Simulation summary

- tetragonal ScZr<sub>2</sub>Ni<sub>9</sub> (space group P4/mmm): DFT-r2SCAN DOS at E<sub>F</sub> 0.35 per eV per atom
- cubic Y<sub>6</sub>Mg<sub>23</sub>Si (space group Fm-3m): DFT-r2SCAN DOS at E<sub>F</sub> 0.53 per eV per atom
- BaGa2Sn3 (space group P6/mmm): DFT-r2SCAN DOS at E<sub>F</sub> 0.42 per eV per atom
- Ca3Y3Pt4 (space group Amm2): DFT-r2SCAN DOS at E<sub>F</sub> 0.64 per eV per atom